amorphous InGaO_x (In/Ga = 3/1), O atom (bonded to 2 In and 1 Ga; 2.70 Å from the defect) at an O vacancy holding two H (charge 0; as two H on metals; the missing O was bonded to 2 In and 2 Ga; nearest metals Ga at 2.1 Å, In at 2.1 Å, Ga at 2.2 Å, In at 2.5 Å and Ga at 3.3 Å) | LAK on r2SCAN geometries (remark: such values missed their lab check; a learned potential made the glass) | C_Q(¹⁷O) 4.18 MHz
F/c-TaN(100) (cubic phase) with 7.8 F atoms nm⁻² adsorbed on the originally clean surface, in-plane supercell area: 0.77 nm2 | r2SCAN+rVV10 (remark: r2SCAN+rVV10's magnetism here may be an artefact; the starting surface has a lower form) | initial-state mean Bader charge of the surface tantalum atoms that go on to bond 1 added F 1.90 e | final-state mean Bader charge of surface tantalum bonded to 1 added F 2.39 e | average initial length of the Ta–N back bonds left unbroken by the modification, for surface Ta atoms that bond to 1 added F 2.189 angstrom | mean Ta–N back-bond length after modification, intact back bonds of surface Ta bonded to 1 added F 2.207 angstrom
Ru₂Si in Pnma, oxygen displaced off-center from the ruthenium lattice site, Ru site, Wyckoff 4c, nearest neighbor Si, d_NN = 2.45 Å | PBEsol + defect scattering theory (remark: not checked against measurements) | direction-averaged residual resistivity per atomic percent in the dilute limit 34.7 μΩ cm per at.%
H-passivated Si(100)-2×1 with each dimer atom bonded to one H, reaction Si-H* + Si2H6 → Si-SiH3* + SiH4, 1.18 nm² periodic slab, gas held at 10 Pa | transition-state theory on HSE06-D3(BJ)//r2SCAN+rVV10 (remark: r2SCAN+rVV10 missed its lab check on sticking probabilities) | Arrhenius activation energy of the surface reaction starting from the adsorbed state at 250 °C 2.18 eV | decadic logarithm of the rate coefficient in s⁻¹ for reaction out of the adsorbed state at 250 °C -8.6 | base-10 logarithm of the reverse rate coefficient in s⁻¹ at 250 °C -10.5 | log10 of the reaction probability at 250 °C -20.1
the gas-phase reaction SiH2F2 → SiF2 + H2 | ωB97M(2)//PBE0-D3(BJ) (remark: not checked against measurements) | enthalpy of reaction at 298 K 137.4 kJ/mol
freestanding (100)-oriented Hf₀.₅Zr₀.₅O₂ thin film 6 cation layers thick, cut from the ferroelectric orthorhombic Pca2_1 phase, c as the polar axis, Hf layers alternating with Zr layers, each surface carrying 1 adsorbed NH₃ per 26 Å² | HSE06 on r2SCAN+rVV10 geometries (remark: not checked against measurements; sensitive to the arrangement of H; the k-mesh can miss a band edge) | EA (bulk band edge, positive polar face) 1.70 eV | electron affinity (EA) based on the bulk conduction band edge, on the face with negative polarisation charge 1.94 eV
amorphous 1:3:6 indium-gallium-zinc oxide, O atom (neighbours Ga at 1.82 Å (which has 4 O), Zn at 1.98 Å (4 O), Zn at 2.16 Å (4 O), Zn at 2.19 Å (5 O); 2.8 Å from the defect) at an O vacancy holding one H (charge +1; as H on metal; the missing O was bonded to 2 Ga and 2 Zn; nearest metals Ga at 1.9 Å, Zn at 2.1 Å, Zn at 2.5 Å, Ga at 3.0 Å and Zn at 3.1 Å) | r2SCAN (remark: such values missed their lab check; a learned potential made the glass; the sign means little, as η is near 1) | C_Q(¹⁷O) -3.00 MHz | η (EFG) 0.98
pair of neutral S and Fe atoms in vacuum, lowest-energy electronic solution found, head-on encounter, energy as E_CM | scalar-relativistic ωB97M-V (remark: not checked against measurements) | minimum interatomic separation R_min in a collision at 1000 eV 0.4678 angstrom | minimum interatomic separation R_min in a collision at 3000 eV 0.3117 angstrom
gas-phase negative ion formation via e⁻ + BHFCl → BHF + Cl⁻ | PBE0-D3(BJ)//ωB97X-D3(BJ) (remark: not checked against measurements) | thermochemical reaction threshold ΔE(0 K) 1.74 eV
amorphous GaZnO_x (Ga/Zn = 1/2), O atom (bonded to 2 Ga and 2 Zn; 3.05 Å from the defect) at interstitial H (charge -1; as a hydroxyl; nearest metals Ga at 2.3 Å, Zn at 2.4 Å, Ga at 2.7 Å, Ga at 2.8 Å and Zn at 2.9 Å) | LAK on r2SCAN geometries (remark: such values missed their lab check; a learned potential made the glass; metals trap two of the electrons, and in HSE06 such forms are almost never as stable as charge +1; the sign means little, as η is near 1) | C_Q(¹⁷O) 3.54 MHz
beta-Si3N4 in P63/m, Sb on N's site, on the N site with 3 Si neighbours at a mean 1.74 Å, net spin 0 μB at charge 0 and 1 μB at charge -1 | HISS (remark: it has rearranged away from the named sites; one charge is never the lowest (negative U); the carrier changes its orbital on the way; from an extrapolated curve; such barriers missed their lab check, and real ones can be far lower) | classical electron-capture energy barrier from the crossing of the configuration-coordinate curves, initial charge 0 0.05 eV
gaseous ZrMe2, name: dimethylzirconium | binary-encounter-Bethe (BEB) theory on Hartree-Fock orbitals with an ωB97M-V threshold (remark: not checked against measurements; Hartree-Fock's electronic state may differ from DFT's; a ground state's spin is unsure) | peak value of the total electron ionisation cross-section Q_ion 12.2 Å² | electron impact energy at maximum σ_ion 62 eV
dissociation of adsorbed CH₃OH into CH₂OH* and H* on Si-terminated TaSi₂(101̄2) | RPBE//rev-vdW-DF2 (remark: not checked against measurements) | reaction energy at infinite separation of the adsorbed species -0.01 eV
IrF₄ in Fdd2 | rev-vdW-DF2 (remark: not checked against measurements; open d shells are described poorly without a U) | E_form -1.4 eV per atom
gas-phase dissociation Te(iPr)Cl → Te(iPr) + Cl | CCSD(T)//ωB97X-D3(BJ) (remark: not checked against measurements; a structure keeps a stray imaginary mode) | bond strength (BDE, 0 K) 2.65 eV
bare, unpassivated (001) surface of the C54 polymorph of TiSi₂, surface Ti atom (bonded to H and 7 Si, and to Si of the adsorbate; 0.1 Å above the adsorbate-free surface's top heavy atom) beside intact adsorbed SiH4, adsorbed at a surface density of 0.64 × 10¹⁴ per cm² | r2SCAN on r2SCAN+rVV10 geometries (remark: the thin slab distorts; the surface is metastable, as it has a lower form) | initial-state Bader charge of Ti (no core hole) 1.30 e | atoms-in-molecules (AIM) charge on Ti with the core vacancy present and its charge counted 0.90 e